Calculated properties

Formula, Space group, Functional, C44 [GPa], ν_H
Co2Cu5Al, R-3m, SevenNet-l3i5 (machine-learned potential), 42.92, 0.367